Calculated properties

formula; space group; theory; atomic volume [Å³ per atom]
K₂Sb₂TeSe₃; No. 1; DFT-HSE06; 36